First-principles data

1. Ni2GaGe2 (space group Pmmn, no. 59), (010) face, 8.2-Å-thick slab: LDA theoretical band gap 0.00 eV
2. MgPt2 (space group I41/amd), Al substituting for Mg, 1 in 8: r²SCAN+rVV10 substitution energy E_sub -0.53 eV